Computed values

PBEsol gives a neutral La-on-Ga antisite (4-fold site) in La2Pt4Ga3Si (space group P-4m2) (30-atom cell, from the pure elements) a defect formation energy of 1.70 eV.
PBEsol predicts that the neutral V$_\text{As}$ defect in ordered AlP$_{0.25}$As$_{0.25}$Sb$_{0.5}$ (space group #82) (40-atom simulation cell, with respect to the elemental phases) has a defect formation energy of 3.45 eV.
optB88-vdW gives a neutral La vacancy in LaRhAsO (space group P4/nmm) (32-atom cell, from the pure elements) (remark: doubtful: it includes the strain energy of another functional's geometry) a defect formation energy of 6.28 eV.
MS0 gives the neutral V$_\text{B}$ defect in B$_4$PAsSb$_2$ (space group #121) (32-atom simulation cell, with respect to the elemental phases) (remark: doubtful: it includes the strain energy of another functional's geometry) a defect formation energy of 1.79 eV.
GAM predicts that the neutral V$_\text{Ca}$ defect in CaAg$_5$In (space group #119) (28-atom simulation cell, with respect to the elemental phases) (remark: doubtful: it includes the strain energy of another functional's geometry) has a defect formation energy of 1.13 eV.
LDA predicts that the neutral V$_\text{Sn}$ defect (6-fold site) in CsRbHgSn (space group #38) (32-atom simulation cell, with respect to the elemental phases) (remark: doubtful: it includes the strain energy of another functional's geometry) has a defect formation energy of 1.47 eV.
LDA predicts that the neutral V$_\text{Mg}$ defect in BaMg$_2$AgIn (space group #107) (45-atom simulation cell, with respect to the elemental phases) (remark: doubtful: it includes the strain energy of another functional's geometry) has a defect formation energy of 1.46 eV.
r²SCAN+D3(BJ) gives a neutral Cu interstitial in SnAl2O4 (space group Ama2) (42-atom cell, from the pure elements) a defect formation energy of 3.18 eV.
optB88-vdW predicts that the neutral V$_\text{Mo}$ defect (site 4 of 4) in ordered MoS$_{0.25}$Te$_{1.75}$ (space group #1) (24-atom simulation cell, with respect to the elemental phases) (remark: doubtful: it includes the strain energy of another functional's geometry) has a defect formation energy of 2.53 eV.
HSE06 gives the neutral V$_\text{Ga}$ defect (site 2 of 3) in Sr$_2$Ga$_3$ (space group #63) (50-atom supercell, Sr-rich conditions) (remark: doubtful: it includes the strain energy of another functional's geometry) a defect formation energy of 0.74 eV.
rev-vdW-DF2 predicts that the neutral V$_\text{Cl}$ defect in ZrBr$_2$Cl (space group #38) (32-atom simulation cell, with respect to the elemental phases) has a defect formation energy of 4.26 eV.
HSE06 predicts that the neutral Zn$_\text{Ni}$ defect in SrCaNiZn (space group #160) (28-atom simulation cell, with respect to the elemental phases) (remark: doubtful: it includes the strain energy of another functional's geometry) has a defect formation energy of 0.22 eV.
PET-OMat-S (machine-learned potential) predicts that the neutral S$_\text{Sb}$ defect (site 2 of 2) in a sheet of antimony trisulfide (30-atom supercell, S-rich conditions) has a defect formation energy of 1.21 eV.
HSE06 predicts that the neutral Y$_\text{V}$ defect in scheelite-type yttrium orthovanadate (24-atom simulation cell, with respect to the elemental phases) (remark: doubtful: it includes the strain energy of another functional's geometry) has a defect formation energy of 3.74 eV.
HSE06 predicts that the neutral Zr$_\text{i}$ defect in ordered Hf$_{0.5}$Zr$_{0.25}$Ti$_{0.25}$O$_2$ (space group #111) (24-atom simulation cell, with respect to the elemental phases) (remark: doubtful: it includes the strain energy of another functional's geometry) has a defect formation energy of 1.30 eV.
PET-OMat-S (machine-learned potential) predicts that the neutral V$_\text{Y}$ defect in YScN$_2$ (space group #166) (28-atom simulation cell, with respect to the elemental phases) has a defect formation energy of 8.01 eV.
r2SCAN gives the neutral V$_\text{C}$ defect (4-fold site) in ZrSiC$_2$ (space group #156) (36-atom simulation cell, with respect to the elemental phases) a defect formation energy of 1.08 eV.
MS2 gives the neutral V$_\text{Si}$ defect (next to 4 Mo, 1 Nb and 5 Si) in NbWMo$_2$Si$_8$ (space group #139) (24-atom simulation cell, with respect to the elemental phases) (remark: doubtful: it includes the strain energy of another functional's geometry) a defect formation energy of 3.09 eV.
r²SCAN+D3(BJ) predicts that the neutral As$_\text{P}$ defect (site 3 of 3) in Ga$_3$Al$_3$P$_5$As (space group #3) (24-atom simulation cell, with respect to the elemental phases) (remark: doubtful: it includes the strain energy of another functional's geometry) has a defect formation energy of 0.22 eV.
HSE06 gives the neutral Se$_\text{Ta}$ defect in Hf$_2$TaS$_4$Se$_2$ (space group #156) (36-atom simulation cell, with respect to the elemental phases) (remark: doubtful: it includes the strain energy of another functional's geometry) a defect formation energy of 3.71 eV.
MACE-MPA-0 (machine-learned potential) predicts that the neutral V$_\text{Au}$ defect (next to 3 Ag, 1 Au and 8 Pd) in Pd$_4$Au$_2$Ag (space group #1) (28-atom simulation cell, with respect to the elemental phases) has a defect formation energy of 1.43 eV.
r²SCAN+SOC gives the neutral Hg$_\text{Tl}$ defect in HgTl$_2$F$_2$ (space group #139) (25-atom simulation cell, with respect to the elemental phases) a defect formation energy of 1.59 eV.
PBEsol predicts that a neutral Mo-on-Ta antisite (next to 3 Co, 4 Mo and 1 Ru) in Ta4Mo2RuCo (space group R-3m) (32-atom cell, from the pure elements) has a defect formation energy of 0.72 eV.
LDA gives the neutral V$_\text{Se}$ defect (next to 2 Cd and 2 Zn) in CdZn$_2$Se$_3$ (space group #119) (30-atom simulation cell, with respect to the elemental phases) (remark: doubtful: it includes the strain energy of another functional's geometry) a defect formation energy of 3.00 eV.
PBEsol gives the neutral V$_\text{W}$ defect (next to 6 N) in TaW$_2$CN$_2$ (space group #156) (24-atom simulation cell, with respect to the elemental phases) a defect formation energy of 0.51 eV.
MACE-MPA-0 (machine-learned potential) gives the neutral V$_\text{N}$ defect (site 2 of 2) in In$_6$N$_2$P$_3$Sb (space group #6) (24-atom simulation cell, with respect to the elemental phases) a defect formation energy of 0.31 eV.
MS-B86bl predicts that the neutral Cl$_\text{i}$ defect in ordered Cs$_{0.25}$Rb$_{0.25}$K$_{0.5}$Cl (space group #10) (32-atom simulation cell, with respect to the elemental phases) (remark: doubtful: it includes the strain energy of another functional's geometry) has a defect formation energy of 1.52 eV.
PBEsol predicts that the neutral S$_\text{Cu}$ defect in MgCuSnS$_4$ (space group #74) (28-atom simulation cell, with respect to the elemental phases) has a defect formation energy of 1.58 eV.
LDA gives the neutral V$_\text{Ti}$ defect in TiCoAl$_5$ (space group #123) (28-atom simulation cell, with respect to the elemental phases) (remark: doubtful: it includes the strain energy of another functional's geometry) a defect formation energy of 1.66 eV.
PBEsol predicts that the neutral V$_\text{Ti}$ defect (4-fold site) in Ti$_8$CN$_4$ (space group #166) (26-atom simulation cell, with respect to the elemental phases) has a defect formation energy of 4.52 eV.
r²SCAN+rVV10 gives the neutral Ga$_\text{In}$ defect (site 4 of 5) in In$_5$GaTeSe$_5$ (space group #156) (36-atom simulation cell, with respect to the elemental phases) (remark: doubtful: it includes the strain energy of another functional's geometry) a defect formation energy of 0.09 eV.
HSE06 predicts that the neutral Na$_\text{i}$ defect in NaY$_3$SiS$_7$ (space group #173) (24-atom simulation cell, with respect to the elemental phases) has a defect formation energy of 1.94 eV.